Computed values

[DFT-LDA] AuBr6Cu (space group P-3): electronic density of states near the Fermi level (within about 0.4 eV) = 1.080 states/eV per atom
[DFT (PBEsol)] PdPtV (space group Fmm2): electronic density of states near the Fermi level (within about 0.4 eV) = 0.758 states/eV per atom, energy difference ΔE with respect to the Pmmm ordered configuration = -5.353 meV per atom
[BEEF-vdW] TiHfSn2S8 (space group P2/m): electronic density of states near the Fermi level (within about 0.4 eV) = 0.179 states/eV per atom
[HSEsol] Al3IrTa2 (space group P63/mmc): electronic density of states near the Fermi level (within about 0.4 eV) = 0.391 states/eV per atom
[DFT (PBEsol)] Pt5Ni (space group P4/mmm), spins alternating (110) planes: electronic density of states near the Fermi level (within about 0.4 eV) = 1.563 states/eV per atom
[DFT (PBEsol)] Mo3S8V (space group P-6m2), (0001)-plane biaxial strain: +1.5%, cell clamped out of plane: electronic density of states near the Fermi level (within about 0.4 eV) = 0.171 states/eV per atom, spin polarization near the Fermi level = -18.50 %, highest spin moment of any atom = 0.635 μB
[r2SCAN+SOC] HfRh (space group Pmma): electronic density of states near the Fermi level (within about 0.4 eV) = 0.747 states/eV per atom
[SOGGA] Ge4Ni4Pt3 (space group P3m1), ε_[0001] = +2.4%, uniaxial: electronic density of states near the Fermi level (within about 0.4 eV) = 0.440 states/eV per atom